Calculated properties

the gas-phase dissociative electron attachment e⁻ + AsH(NEtMe)2 → As(NEtMe)2 + H⁻ by r2SCAN-D4//ωB97X-D3(BJ) (remark: not checked against measurements) => thermodynamic threshold energy at 0 K 2.06 eV
gas-phase dissociative electron attachment e⁻ + HiPr-fmd → CH3CHNCHNHCH(CH3)2⁻ + CH3, parent molecule: N,N'-diisopropylformamidine by CCSD(T)//ωB97X-D3(BJ) (remark: not checked against measurements) => thermodynamic threshold energy at 0 K 3.29 eV
gas-phase dissociative ionization e⁻ + BH(iPr)2 → B(iPr)2⁺ + H + 2 e⁻ by CCSD(T)//ωB97X-D3(BJ) (remark: not checked against measurements) => thermodynamic threshold energy at 0 K 10.18 eV
gas-phase ion-pair formation e⁻ + Cu(acac)(PMe3) → Cu(acac)⁻ + PMe3⁺ + e⁻, acac: acetylacetonato by B2GP-PLYP-D3(BJ)//ωB97X-D3(BJ) (remark: not checked against measurements) => thermodynamic threshold energy at 0 K 9.36 eV
the gas-phase ion-pair formation e⁻ + SeCl(OtBu) → SeCl⁻ + OtBu⁺ (rearranged) + e⁻ by r2SCAN-D4//ωB97X-D3(BJ) (remark: not checked against measurements) => thermodynamic threshold energy at 0 K 5.88 eV
gas-phase ion-pair formation e⁻ + Co(C2Me2)(CO)2(NO) → Co(CO)2(NO)⁻ + MeC≡CMe⁺ + e⁻, C2Me2: 2-butyne by ωB97M-V//ωB97X-D3(BJ) (remark: not checked against measurements; spin-contaminated) => thermodynamic threshold energy at 0 K 8.49 eV
hmds⁻ formation by dissociative electron attachment to gas-phase TiCl₃(hmds), with neutral TiCl₃ as co-fragment, hmds: bis(trimethylsilyl)amido by B2GP-PLYP-D3(BJ)//ωB97X-D3(BJ) (remark: not checked against measurements) => thermodynamic threshold energy at 0 K 1.55 eV
the gas-phase dissociative ionization e⁻ + Hf(GeH3)(NMe2)3 → Hf(GeH3)(NMe2)2 + NMe2⁺ (rearranged) + 2 e⁻ by B2GP-PLYP-D3(BJ)//ωB97X-D3(BJ) (remark: not checked against measurements) => thermodynamic threshold energy at 0 K 10.25 eV
the gas-phase dissociative electron attachment e⁻ + GeH3(NHtBu) → GeH3 + NHtBu⁻ by CCSD(T)//ωB97X-D3(BJ) (remark: not checked against measurements) => thermodynamic threshold energy at 0 K 2.55 eV
gas-phase ion-pair formation e⁻ + HiPr-fmd → CH3CHNHCHNCH(CH3)2⁺ + CH3⁻ + e⁻, parent molecule: N,N'-diisopropylformamidine by CCSD(T)//ωB97X-D3(BJ) (remark: not checked against measurements) => thermodynamic threshold energy at 0 K 9.13 eV
gas-phase dissociative ionization e⁻ + Pt(CO)3(NMe3) → Pt(CO)3 + NMe3⁺ + 2 e⁻ by ωB97M-V//ωB97X-D3(BJ) (remark: not checked against measurements) => thermodynamic threshold energy at 0 K 8.11 eV
gas-phase dissociative electron attachment e⁻ + Nb(O)HEt2 → Nb(O)HEt⁻ (rearranged) + C2H5 by CCSD(T)//ωB97X-D3(BJ) (remark: not checked against measurements; some of this molecule's thresholds have a large triples correction) => thermodynamic threshold energy at 0 K 1.90 eV
the gas-phase dissociative ionization e⁻ + NbF5(py) → NbF5 + pyridine⁺ + 2 e⁻, py: pyridine by r2SCAN-D4//ωB97X-D3(BJ) (remark: not checked against measurements) => thermodynamic threshold energy at 0 K 10.10 eV
gas-phase ion-pair formation e⁻ + PH2(SMe) → PH2⁻ + SMe⁺ (rearranged) + e⁻ by r2SCAN-D4//ωB97X-D3(BJ) (remark: not checked against measurements) => thermodynamic threshold energy at 0 K 9.45 eV
gas-phase dissociative ionization e⁻ + GeCl2(NHMe2) → GeCl2⁺ + HNMe2 + 2 e⁻ by CCSD(T)//ωB97X-D3(BJ) (remark: not checked against measurements) => thermodynamic threshold energy at 0 K 11.36 eV
gas-phase dissociative ionization e⁻ + Ta(NMe2)3 → Ta(NMe2)2 + NMe2⁺ (rearranged) + 2 e⁻ by PBE0-D3(BJ)//ωB97X-D3(BJ) (remark: not checked against measurements) => thermodynamic threshold energy at 0 K 9.53 eV
the gas-phase dissociative ionization e⁻ + WCl5(NiPr2) → WCl4(NiPr2) + Cl⁺ + 2 e⁻ by r2SCAN-D4//ωB97X-D3(BJ) (remark: not checked against measurements) => thermodynamic threshold energy at 0 K 15.24 eV
gas-phase dissociative ionization e⁻ + Ni(Me-amd)2 → Ni(Me-amd) + Me-amd⁺ (rearranged) + 2 e⁻, Me-amd: N,N'-dimethylacetamidinato by B2GP-PLYP-D3(BJ)//ωB97X-D3(BJ) (remark: not checked against measurements) => thermodynamic threshold energy at 0 K 11.49 eV
dissociative electron attachment to gas-phase Cr(C₆H₆)(CO)₃ producing Cr(C₆H₆)(CO)₂⁻ and CO by PBE0-D3(BJ)//ωB97X-D3(BJ) (remark: not checked against measurements; the double hybrid and the other functionals disagree) => thermodynamic threshold energy at 0 K 1.03 eV
gas-phase dissociative ionization e⁻ + MnCp(CO)(CNMe) → Mn(CO)(CNMe)⁺ + Cp + 2 e⁻, CNMe: methyl isocyanide by r2SCAN-D4//ωB97X-D3(BJ) (remark: not checked against measurements; a ground state's spin is unsure) => thermodynamic threshold energy at 0 K 9.43 eV
gas-phase ion-pair formation e⁻ + TaCl4(OMe) → TaCl3(OMe)⁺ + Cl⁻ + e⁻ by CCSD(T)//ωB97X-D3(BJ) (remark: not checked against measurements) => thermodynamic threshold energy at 0 K 6.78 eV
NCO⁻ formation from gaseous La(NCO)₃ by electron-induced ion-pair dissociation, leaving La(NCO)₂⁺ by PBE0-D3(BJ)//ωB97X-D3(BJ) (remark: not checked against measurements) => thermodynamic threshold energy at 0 K 7.46 eV
dipolar dissociation (DD) channel e⁻ + MoFCl₅ → F⁻ + [MoCl₅]⁺ + e⁻ (gas phase) by CCSD(T)//ωB97X-D3(BJ) (remark: not checked against measurements; some of this molecule's thresholds have a large triples correction) => thermodynamic threshold energy at 0 K 8.62 eV
gas-phase dissociative electron attachment e⁻ + Pt(CO)3(py) → Pt(CO)2(py)⁻ (as loosely held pieces) + CO, py: pyridine by B2GP-PLYP-D3(BJ)//ωB97X-D3(BJ) (remark: not checked against measurements) => thermodynamic threshold energy at 0 K 0.17 eV